{"compound": "a-Al₂O₃ with 7.2 F/nm²", "system": "tetrakis(tert-butoxo)hafnium adsorbed, lateral cell area: 2.22 nm²", "method": "HSE06-D3(BJ)//r2SCAN+rVV10", "remark": "not checked against measurements; includes a rearrangement of the surface; one patch of a glass that a learned potential made; the slab has a lower form", "adsorption energy for molecular (undissociated) adsorption, negative if favourable [eV]": -2.75}
{"compound": "clean (110) facet of W", "system": "H2 adsorbed on a full inhibitor layer of trimethoxy(phenyl)silane (bound by SiPh(OMe)3 → SiC9H13O3* + ½ H2; 1.3 per nm²), lateral cell area: 1.48 nm²", "method": "RPBE//r2SCAN+rVV10", "remark": "r2SCAN+rVV10 missed its lab check on layers' densities and losses; some of the layer's molecules broke further as it was packed", "adsorption energy for molecular (undissociated) adsorption, negative if favourable [eV]": 0.04}
{"compound": "clean (111) facet of Cu", "system": "(cyclopentadienyl)tris(dimethylamido)hafnium adsorbed on a full inhibitor layer of butanoic acid (bound by nPrCOOH → C4H7O2* + ½ H2; 6.1 per nm²), lateral cell area: 1.48 nm²", "method": "rev-vdW-DF2//r2SCAN+rVV10", "remark": "not checked against measurements", "adsorption energy for molecular (undissociated) adsorption, negative if favourable [eV]": -0.48}
{"compound": "OH-terminated amorphous SiO₂ (4.1 OH nm⁻²)", "system": "dicarbonyl(cyclopentadienyl)cobalt adsorbed on a full inhibitor layer of (dimethylamino)trimethylsilane (bound by SiMe3(NMe2) + H* → SiC3H9* + C2H7N; 2.8 per nm²), less one molecule per cell,, lateral cell area: 1.45 nm²", "method": "rev-vdW-DF2//r2SCAN+rVV10", "remark": "not checked against measurements; one patch of a glass that a learned potential made; the slab has a lower form", "adsorption energy for molecular (undissociated) adsorption, negative if favourable [eV]": -0.59}
{"compound": "OH-terminated amorphous HfO₂ (6.7 OH nm⁻²)", "system": "(dimethylamino)dimethyl(octyl)silane adsorbed, lateral cell area: 2.39 nm²", "method": "rev-vdW-DF2//r2SCAN+rVV10", "remark": "not checked against measurements; includes a rearrangement of the surface; one patch of a glass that a learned potential made", "adsorption energy for molecular (undissociated) adsorption, negative if favourable [eV]": -1.54}
{"compound": "clean (001) surface of C54-type TiSi₂", "system": "HfCl4 adsorbed on a full inhibitor layer of pyridine (bound by pyridine → C5H4N* + H*; 3.8 per nm²), less one molecule per cell,, lateral cell area: 1.57 nm²", "method": "optB88-vdW//r2SCAN+rVV10", "remark": "not checked against measurements; includes a rearrangement of the surface; the slab has a lower form", "adsorption energy for molecular (undissociated) adsorption, negative if favourable [eV]": -2.07}
{"compound": "hydroxylated wurtzite ZnO(0001), with 5.6 bridging OH per nm²", "system": "HfCl4 adsorbed on a full inhibitor layer of aniline (bound by aniline + OH* → C6H6N* + H2O; 4.9 per nm²), less one molecule per cell,, 1.44 nm² cell", "method": "rev-vdW-DF2//r2SCAN+rVV10", "remark": "not checked against measurements; the polar slab has an unscreened field", "adsorption energy for molecular (undissociated) adsorption, negative if favourable [eV]": -0.48}
{"compound": "clean (0001) facet of Co", "system": "bis(ethylcyclopentadienyl)ruthenium adsorbed on a full inhibitor layer of trimethoxy(propyl)silane (bound by Si(nPr)(OMe)3 → SiC6H15O3* + ½ H2; 1.4 per nm²), lateral cell area: 1.47 nm²", "method": "r2SCAN+rVV10", "remark": "not checked against measurements; the inhibitors move aside, over an unknown barrier", "adsorption energy for molecular (undissociated) adsorption, negative if favourable [eV]": -0.93}
{"compound": "bare TiN(100) surface", "system": "RuO4 adsorbed on a full inhibitor layer of methanesulfonic acid (bound by MeSO3H → CH3SO3* + ½ H2; 5.6 per nm²), lateral cell area: 1.78 nm²", "method": "rev-vdW-DF2//r2SCAN+rVV10", "remark": "not checked against measurements; its electronic state is in doubt; the adsorbed precursor is ionized, so this holds only at about one per cell", "adsorption energy for molecular (undissociated) adsorption, negative if favourable [eV]": -0.60}
{"compound": "amorphous Si₃N₄ with 4.3 NH₂ and 4.3 NH per 100 Å² of surface", "system": "HfCl4 adsorbed on a full inhibitor layer of octylphosphonic acid (bound by OctPO3H2 + NH2* → PC8H18O3* + NH3; 4.3 per nm²), lateral cell area: 1.16 nm²", "method": "optB88-vdW//r2SCAN+rVV10", "remark": "not checked against measurements; one patch of a glass that a learned potential made; the slab has a lower form", "adsorption energy for molecular (undissociated) adsorption, negative if favourable [eV]": -0.57}
{"compound": "clean (0001) facet of Ru", "system": "RuO4 adsorbed on a full inhibitor layer of 1-octanethiol (bound by OctSH → C8H17S* + ½ H2; 5.7 per nm²), lateral cell area: 1.57 nm²", "method": "rev-vdW-DF2//r2SCAN+rVV10", "remark": "not checked against measurements; it binds more strongly between the inhibitors; the adsorbed precursor is ionized, so this holds only at about one per cell", "adsorption energy for molecular (undissociated) adsorption, negative if favourable [eV]": -0.63}
{"compound": "clean (111) facet of Ir", "system": "MoO2Cl2 adsorbed on a full inhibitor layer of (dimethylamino)trimethylsilane (bound by SiMe3(NMe2) → SiC5H14N* + ½ H2; 1.9 per nm²), less one molecule per cell,, lateral cell area: 1.59 nm²", "method": "r2SCAN+rVV10", "remark": "not checked against measurements", "adsorption energy for molecular (undissociated) adsorption, negative if favourable [eV]": -2.59}